[HISS] Y5InTe4 (space group I4/m), (001)-oriented surface, 9.1 Å slab: calculated energy band gap = 0.00 eV
[HSE03+SOC] RhNiAl2 (space group Fm-3m), (110) surface, 4.1 Å film: calculated energy band gap = 0.00 eV
[HSEsol] L12 Ni3Al, (311)-oriented surface, 6.4 Å slab: calculated energy band gap = 0.00 eV; vs lab value: bulk Ni3Al (Cu3Au type, Pm-3m): band gap 0 eV (a metal, no gap)
[HSE06] BaSr2FeO5, (010)-oriented film, slab thickness of about 12 Å, indexed in the ordered cell, O atoms nearest the surface replaced with S (remark: doubtful): calculated energy band gap = 0.80 eV